Calculated properties

RbAlAsH (space group P3m1) by DFT-PBEsol -> bulk modulus K 35 GPa
CoRhBaP$_2$ (space group #119) by DFT-PBEsol -> bulk modulus K 95 GPa
PbBaSO$_6$ (space group #149) by DFT (LDA) -> bulk modulus K 105 GPa
CdMg$_6$O$_7$ (space group #166) by DFT-PBEsol -> bulk modulus K 157 GPa
Sc$_3$K$_3$TeSe$_5$ (space group #8) by hybrid DFT (HSE06) -> bulk modulus K 41 GPa
Ag$_2$SrSe$_2$ (space group #164) by N12 -> bulk modulus K 50 GPa
MoNbN (space group #157) by MACE-MPA-0 (machine-learned potential) -> bulk modulus K 257 GPa
TlLiMg$_2$Se$_4$ (space group #8) by MACE-MPA-0 (machine-learned potential) -> bulk modulus K 32 GPa